Computed values

DFT-r2SCAN predicts that Ti3MnS6 in P-31c has an E_form of -1.5 eV per atom.
DFT-r2SCAN predicts that Cu2Y3Si3 in Cmcm has a real part ε_1 of the complex permittivity for 633 nm light of 1.9 and an Im(ε) at 633 nm of 16.
DFT-r2SCAN gives La6Ge2VS14 in P3 an average La Bader charge of 1.95 e, an average Ge Bader charge of 1.44 e, an average V Bader charge of 1.31 e and an average S Bader charge of -1.13 e.
DFT-r2SCAN predicts that TiCu2Te3 in C2/m has an average Cu Bader charge of 0.13 e, an average Ti Bader charge of 1.49 e and an average Te Bader charge of -0.58 e.